Al₅Ba₃ [P6₃/mmc] | PBE | volume: 29.3 Å³ per atom
GaO₇TaY₂ [Imma] | r2SCAN+rVV10 | density: 6.83 g/cm³ | energy above competing phases: 54 meV/atom | cohesive energy: 6.96 eV/atom
CsCl-type BePd (100) surface | PBE | surface energy: 1.75 J/m²
Ti2IrCuSn2 [I-42d], (102) surface | r2SCAN | surface energy: 1.86 J/m²
Ni₄SiTb [Cmmm] | r2SCAN (remark: 4f moments left out) | magnetic moment: 0.00 μB per atom
Rh7Ga8 [I4/mmm] | r2SCAN | volume: 13.7 Å³ per atom
O₇Si₂W (101̄) surface [P2] | r2SCAN+rVV10 | ionization energy: 8.93 eV
LiN₂U [I4₁/amd] | r2SCAN | elongation of the equilibrium shape: 1 | flatness of the equilibrium shape: 1.13 | share of the equilibrium shape on its main form of face: 56 % | mean surface energy of the equilibrium shape: 1.00 J/m² | formation energy of a 5 nm particle: -1.312 eV per atom | sphericity of the equilibrium shape: 0.88
B2 CdY (110) surface [Pm3̄m] | PBE | surface energy: 0.95 J/m²
ordered BeTe₀.₂₅Se₀.₇₅ [I4̄2m] | HSE06 | calculated least direct gap: 3.09 eV
Cl₆Na₂Zr [R3̄] | r2SCAN+rVV10 | density: 2.53 g/cm³ | energy above competing phases: -23 meV/atom | cohesive energy: 3.97 eV/atom; vs measured: Cl6Na2Zr (P-3m1): density 2.34 g/cm³
Si: the Si(001) surface with 2 N and 2 H added, structure a3badc | PBEsol | energy from the start: -0.12 eV